| compound | space group | functional | electronic density of states near the Fermi level (within about 0.2 eV) [states/eV per atom] |
|---|---|---|---|
| L12 Ag3Au | Pm-3m | PBE+D3(BJ) | 0.258 |